DFT results

rev-vdW-DF2 run on Al(CH3)2F on Al-terminated NiAl(100) (remark: some starts fell apart, so it may be short-lived) finished: change in zero-point energy upon adsorption = 0.01 eV, net charge of the adsorbed species by Bader analysis = -0.37 e, work function shift on adsorption at 1 adsorbate per 1.0 nm² = 0.30 eV, ω_max of the adsorbate (harmonic) = 2989 cm^-1
rev-vdW-DF2 run on AlHF2 adsorbed on Al-terminated Ni2Al3(10-11) finished: change in zero-point energy upon adsorption = 0.02 eV, work function shift on adsorption at 1 adsorbate per 1.21 nm² = 0.39 eV, ω_max of the adsorbate (harmonic) = 1873 cm^-1
rev-vdW-DF2 run on Al(CH3)I2 adsorbed on Al/Cu-terminated θ-CuAl2(101) (remark: some starts fell apart, so it may be short-lived) finished: change in zero-point energy upon adsorption = 0.01 eV, net charge of the adsorbed species by Bader analysis = -0.17 e, work function shift on adsorption at 1 adsorbate per 1.41 nm² = 0.04 eV, ω_max of the adsorbate (harmonic) = 3015 cm^-1
rev-vdW-DF2 run on Al(iPr-amd)(C2H5)2 adsorbed on Al/Cu-terminated η2-CuAl(001) (axes b < c < a), iPr-amd: N,N'-diisopropylacetamidinate (remark: some starts fell apart, so it may be short-lived) finished: change in zero-point energy upon adsorption = 0.01 eV, net charge of the adsorbed species by Bader analysis = -1.70 e, work function shift on adsorption at 1 adsorbate per 1.48 nm² = -0.31 eV, ω_max of the adsorbate (harmonic) = 3049 cm^-1
rev-vdW-DF2 run on cyclo-C(CH2CH3)CH2CH2CH2CH_ads at the Co/Si-terminated CoSi2(110) surface finished: change in zero-point energy upon adsorption = 0.02 eV, net charge of the adsorbed species by Bader analysis = -1.16 e, work function shift on adsorption at 1 adsorbate per 1.21 nm² = -0.52 eV, ω_max of the adsorbate (harmonic) = 3008 cm^-1
rev-vdW-DF2 run on CF4 adsorbed on Pt(111) finished: change in zero-point energy upon adsorption = 0.02 eV, net charge of the adsorbed species by Bader analysis = -0.03 e, work function shift on adsorption at 1 adsorbate per 1.29 nm² = -0.07 eV, ω_max of the adsorbate (harmonic) = 1187 cm^-1
rev-vdW-DF2 run on SiH3I on Si-terminated Mo5Si3(110) (remark: some starts fell apart, so it may be short-lived) finished: change in zero-point energy upon adsorption = -0.02 eV, net charge of the adsorbed species by Bader analysis = -0.40 e, work function shift on adsorption at 1 adsorbate per 1.01 nm² = 0.05 eV, ω_max of the adsorbate (harmonic) = 2135 cm^-1
rev-vdW-DF2 run on cyclo-C(CH2CH3)CH2CH2CH2CH_ads at the Al/Ru-terminated RuAl(110) surface finished: change in zero-point energy upon adsorption = -0.05 eV, net charge of the adsorbed species by Bader analysis = -0.32 e, work function shift on adsorption at 1 adsorbate per 1.01 nm² = -0.87 eV, ω_max of the adsorbate (harmonic) = 3019 cm^-1